hybrid DFT (HSE06) gives tetragonal ZnCdMg₂S₄ in No. 111 a theoretical smallest direct gap of 3.450 eV.

hybrid DFT (HSE06) predicts that rhombohedral ReLi₂Br₆ in No. 148 (remark: not the ground state) has a theoretical bandgap of 2.56 eV.

DFT (r2SCAN) predicts that BeSiP2 in I-42d (remark: without LO-TO splitting) has a maximum zone-center phonon frequency (no LO-TO splitting) of 593 cm-1.

DD-RSH-CAM gives tetragonal Na₂KCsS₂ in No. 99 a theoretical bandgap of 4.25 eV.